Calculated properties

When oxygen vacancy with incorporated nitrogen near the interface of amorphous SiO2 on amorphous InGaZnO4, model 2 (1.2 Å into the amorphous InGaZnO4 from interface 1) is calculated with HISS (remark: one site in one model; shallow levels aren't counted; the defect moves or rebonds away from this site; includes a wider rearrangement of the stack; a more oxidized form may be more stable; its depth differs with its charge), the lowest-formation-energy charge state with the Fermi level at the valence band edge of amorphous InGaZnO4 is 5 e.
When vacancy-mediated migration of Ge in AlTi2C (P6_3/mmc) (on Al's site, paired with a vacancy of Al) is calculated with optB86b-vdW on r2SCAN geometries (remark: the same calculation in r2SCAN missed its lab check), the activation energy for diffusion with a frozen-in vacancy concentration is 0.72 eV.
When the etch step (*NH)(*O)Si(OH)2 + H2O(g) → (*NH)Si(OH)3 + *OH (H2O breaking the Si-O back bond, with a neighbouring group of the surface as the proton's relay; once the site has reacted with 1 H2O) on a-Si2N2O (1.7 NH2 nm⁻², 3.4 OH nm⁻², 3.4 NH nm⁻²) (at the Si that starts bonded to O at 1.62, O at 1.63, O at 1.66 and N at 1.71 Å, whose 1.66 Å bond breaks, 1.18 nm² cell) is calculated with r2SCAN+rVV10 (remark: not checked against measurements; one patch of a glass that a learned potential made; one site of one small amorphous model; the surface is metastable, as it has a lower form), the ΔE_ads prior to reaction (< 0 when bound) is -0.75 eV and the energy of reaction from isolated reactants to product at the most favorable site sampled is -0.21 eV.
When an O atom (bonded to 1 In and 3 Zn; 3.68 Å from the defect) at an O vacancy (charge 0; the missing O was bonded to 4 Zn; nearest metals Zn at 1.7 Å, Zn at 1.8 Å, Zn at 1.9 Å, Zn at 2.1 Å and Zn at 3.2 Å) in amorphous In-Zn oxide (In:Zn = 1:5) is calculated with DFT (r2SCAN) (remark: such values missed their lab check; a learned potential made the glass; it may ionize in a larger cell), the ¹⁷O quadrupole coupling constant (C_Q) is 3.21 MHz and the η (EFG) is 0.89.
We ran r2SCAN ΔSCF on interstitial Ta in wurtzite GaN (P63mc) (charge +3, atom: Ta with 5 N at 1.97 to 2.72 Å and 1 Ga at 2.42 Å, part of the defect) (remark: such values missed their lab check, which had only other elements; metastable, as the same atoms form a lower defect; the frozen core may make Ta's shifts 10 to 20% too large) and found that its Ta 4f core-level binding energy shift relative to substitutional Ta on the Ga site in charge state +2 is -0.40 eV, its initial-state component of the Ta 4f XPS chemical shift, referenced to tantalum substituting for gallium in the +2 charge state is -0.06 eV and its core-hole screening contribution to the Ta 4f binding-energy shift with respect to substitutional Ta_Ga with charge +2 is -0.34 eV.
We ran r2SCAN+rVV10 on the band of the rock of SiH3 bonded to O (2 modes per cell) at the reacting site after the step O-H* + SiH3(NiPr2) → O-SiH3* + HNiPr2 on amorphous SiO2 with 4.1 OH per nm² (1.5 nm² cell) (remark: one small patch, and a learned potential made the glass; the product may have lower forms; less sure, as it couples to atoms that were held) and found that its relative contribution of the named vibration to the band is 44 %.
We ran DFT-PBEsol on a Mg monomer on Nb(110) (remark: the same calculation in r2SCAN+rVV10 missed its lab check on metal adatoms) and found that its atomic adsorption energy with respect to the isolated atom (negative means binding) is -1.913 eV.
When a single Co adatom on one layer of pseudomorphic Zn on Cu(100) is calculated with r2SCAN+rVV10 (remark: this method missed its lab check on metal adatoms; probably depends on the cell's size; the added element's arrangement is assumed; one such structure, met by chance), the E_ads (free-atom reference) after it has entered or rearranged the surface is -4.062 eV.